Simulation summary

Formula & Symmetry & Case & Theory & Result \\
\hline
NiPtGeO6 & Cm & - & PBEsol & conduction-band effective mass 1.61 m_0 \\
CdN$_2$F$_2$ & C2/m, monoclinic & - & r2SCAN+D3(BJ) & atomic volume 15.8 Å³ per atom \\
TaW2Ru & Pm & - & r2SCAN+SOC & electronic DOS in a window of about ±0.2 eV centered on the Fermi energy 0.830 states/eV per atom; mean magnitude of the group velocity on the Fermi surface 3.917 10⁵ m/s \\
lanthanum scandium aluminum nitride La$_2$Sc$_2$AlN$_5$ & R3m, rhombohedral & - & r2SCAN & atomic volume 13.4 Å³ per atom \\
BaZnSi & P63/mmc & - & PBEsol & electrical resistivity at 300 K 68.8 micro-ohm cm \\
Al$_4$InBP$_6$ & P3m1, trigonal & in the InAl$_4$BAs$_6$ lattice & PBEsol & calculated VBM–CBM gap 0.20 eV \\
ScTiCu$_4$In$_2$ intermetallic & P4/mmm, tetragonal & - & LDA & electronic DOS in a window of about ±0.2 eV centered on the Fermi energy 0.322 states/eV per atom \\
rhodium silicide RhSi$_2$ & I4/mcm, tetragonal & - & PBEsol+DMFT & long-time d-shell moment in the paramagnet (maximum over sites) 0.000 Bohr magnetons; largest instantaneous d-shell magnetic moment 1.171 Bohr magnetons; quasiparticle mass enhancement 1/Z 1.032 \\
Ba3GeS4O & R3m & - & r2SCAN & conduction-band effective mass 0.66 m_0 \\
tantalum selenide TaSe$_2$ & R$\bar{3}$m, rhombohedral & (0001)-plane biaxial strain: +3% & optPBE-vdW & electronic DOS in a window of about ±0.2 eV centered on the Fermi energy 0.673 states/eV per atom; mean magnitude of the group velocity on the Fermi surface 4.092 10⁵ m/s; strain energy 17.19 meV per atom; average of the two in-plane principal stresses (tension taken as positive) 3.720 GPa \\
CuAu I & - & +2% [110] uniaxial strain, lateral dimensions fixed & TASK & calculated VBM–CBM gap 0.00 eV \\
SnSi3 & R-3m & +3% biaxial strain in the (0001) plane, other dimensions held & CHGNet 0.3.0 (machine-learned potential) & strain energy 15.04 meV per atom; average of the two in-plane principal stresses (tension taken as positive) 3.620 GPa \\